r2SCAN+rVV10 gives a self-trapped electron in Na2AuSb (Cmcm) (remark: no self-trapped carrier was found) a trapping energy E_trap of 0.00 eV.
r²SCAN predicts that a small electron polaron in half-Heusler ScPdSb (remark: no self-trapped carrier was found) has a trapping energy E_trap of 0.00 eV.
r2SCAN+rVV10 predicts that a self-trapped electron in Cd3BeTe4 (P-43m) (remark: no self-trapped carrier was found) has a trapping energy E_trap of 0.00 eV.
r²SCAN gives a self-localized hole in CdPdF6 (R-3) a trapping energy E_trap of 0.60 eV, an Et − Ev of 1.39 eV, a distortion energy E_dist of 0.79 eV and a barrier height for site-to-site hopping of 0.19 eV.
r2SCAN+rVV10 gives a self-localized hole in Ge4Se9 (Pca2_1) a trapping energy E_trap of 0.16 eV, an Et − Ev of 0.69 eV, a distortion energy E_dist of 0.53 eV and a barrier height for site-to-site hopping of 0.16 eV.
r2SCAN+rVV10 predicts that a small electron polaron in CrO3 (Ama2) has a trapping energy E_trap of 0.25 eV, an energy level below the conduction band minimum of 0.65 eV, a distortion energy E_dist of 0.40 eV and a barrier height for site-to-site hopping of 0.03 eV.
r²SCAN predicts that a self-trapped electron in FeSi4As4 (P1) (remark: no self-trapped carrier was found) has a trapping energy E_trap of 0.00 eV.
r²SCAN gives a self-trapped electron in K2HfH6 (P-62m) a trapping energy E_trap of 0.20 eV, an energy level below the conduction band minimum of 0.59 eV and a distortion energy E_dist of 0.39 eV.
r²SCAN predicts that a self-trapped hole in hexagonal RbMgF3 (P63/mmc) has a trapping energy E_trap of 1.78 eV, an Et − Ev of 4.28 eV and a distortion energy E_dist of 2.50 eV.
r2SCAN+rVV10 gives a small electron polaron in rock-salt BaSe (Fm-3m) (remark: no self-trapped carrier was found) a trapping energy E_trap of 0.00 eV.
r²SCAN gives a self-localized hole in cubic Ba2YTaO6 (remark: The perfect crystal gains by a distortion that a defect or a carrier set off in another calculation, so it is probably unstable at 0 K, and these numbers are for the undistorted form) a trapping energy E_trap of 0.47 eV, an Et − Ev of 1.82 eV and a distortion energy E_dist of 1.35 eV.
r²SCAN gives a small electron polaron in Sr2InTaO6 (I4/m) (remark: The perfect crystal gains by a distortion that a defect or a carrier set off in another calculation, so it is probably unstable at 0 K, and these numbers are for the undistorted form) a trapping energy E_trap of 0.48 eV, an energy level below the conduction band minimum of 1.49 eV and a distortion energy E_dist of 1.01 eV.
r²SCAN predicts that a self-trapped hole in AgZn2GaSe4 (I-42m) (remark: no self-trapped carrier was found) has a trapping energy E_trap of 0.00 eV.
r2SCAN+rVV10 gives a small electron polaron in BaYCuTe3 (Cmcm) (remark: no self-trapped carrier was found) a trapping energy E_trap of 0.00 eV.
r²SCAN predicts that a self-localized hole in Bi4O7 (P-1) has a trapping energy E_trap of 0.40 eV, an Et − Ev of 0.98 eV, a distortion energy E_dist of 0.58 eV and a barrier height for site-to-site hopping of 0.11 eV.
r²SCAN predicts that a self-trapped hole in CuScHfS4 (Imma) (remark: no self-trapped carrier was found) has a trapping energy E_trap of 0.00 eV.
r²SCAN gives a self-localized hole in Cu2TiSe3 (C2/m) (remark: no self-trapped carrier was found) a trapping energy E_trap of 0.00 eV.
r²SCAN gives a self-localized hole in AgMgAsO4 (I-4) a trapping energy E_trap of 0.86 eV, an Et − Ev of 1.85 eV, a distortion energy E_dist of 0.99 eV and a barrier height for site-to-site hopping of 0.35 eV.
r2SCAN+rVV10 predicts that a self-localized hole in Ag2CdSiTe4 (I-42m) (remark: no self-trapped carrier was found) has a trapping energy E_trap of 0.00 eV.
r²SCAN predicts that a small electron polaron in K3Zn2F7 (I4/mmm) (remark: no self-trapped carrier was found) has a trapping energy E_trap of 0.00 eV.
r²SCAN predicts that a self-localized hole in MgGa2SiAs4 (I-42m) (remark: no self-trapped carrier was found) has a trapping energy E_trap of 0.00 eV.
r2SCAN+rVV10 gives a self-localized hole in Rb2(OH)Br (P2_1/m) a trapping energy E_trap of 0.91 eV, an Et − Ev of 2.01 eV, a distortion energy E_dist of 1.10 eV and a barrier height for site-to-site hopping of 0.33 eV.
r²SCAN predicts that a small electron polaron in BaNb2O4 (Pbcm) (remark: no self-trapped carrier was found) has a trapping energy E_trap of 0.00 eV.
r2SCAN+rVV10 gives a self-localized hole in Rb2SeI2Cl4 (I4/m) a trapping energy E_trap of 0.19 eV, an Et − Ev of 0.99 eV and a distortion energy E_dist of 0.80 eV.